Simulation summary

orthorhombic Cu4GaInZr10 (Cmmm, No. 65); DFT (r2SCAN); mean separation ⟨d⟩ between gallium and its 12 closest neighbors: 3.096 Å
orthorhombic AlGa3Pt10Y2 (Amm2, No. 38); DFT (r2SCAN); mean separation ⟨d⟩ between gallium and its 12 closest neighbors: 2.716 Å